{"compound": "Sc₂Zn₂Al", "space_group": "No. 127", "method": "PET-OMAD-S (machine-learned potential)", "formation energy per atom [eV/atom]": -0.40}
{"compound": "UOs₂", "space_group": "No. 194", "system": "(10-10) surface, slab thickness = 14.0 Å", "method": "r²SCAN", "workfunction [eV]": 3.94}
{"compound": "ZrNb₂C₂", "space_group": "No. 71", "method": "PET-OMAD-S (machine-learned potential)", "polycrystalline shear modulus in the Voigt-Reuss-Hill approximation [GPa]": 132.9, "VRH-averaged elastic modulus E [GPa]": 325.6, "ν_VRH": 0.225, "v_L (polycrystal) [km s⁻¹]": 7.180, "aggregate shear-wave velocity V_S [km s⁻¹]": 4.276, "Θ_D (elastic) [K]": 588.2}
{"compound": "Cu₂ZnGeTe₄", "space_group": "No. 82", "system": "Fe_Ge defect, 1 out of 4", "method": "PBEsol", "remark": "doubtful: the moment doesn't fit the electron count, so bands are partly filled on this k-mesh", "calculated energy gap between occupied and unoccupied states [eV]": 0.000}
{"compound": "TaMnFeSn", "space_group": "No. 216", "method": "PBEsol", "remark": "without LO-TO splitting", "maximum zone-center phonon frequency (no LO-TO splitting) [cm⁻¹]": 287}
{"compound": "RbZnP", "space_group": "No. 194", "method": "HISS", "calculated band gap [eV]": 1.73}
{"compound": "ZrPtIn", "space_group": "No. 216", "system": "(110) surface, slab thickness = 4.5 Å", "method": "PBEsol", "γ_surf [J/m2]": 1.53}
{"compound": "Ga3Al2P3Sb2", "space_group": "R3m", "system": "(11-20) surface, 8.1 Å film", "method": "HISS+SOC", "calculated band gap [eV]": 1.64}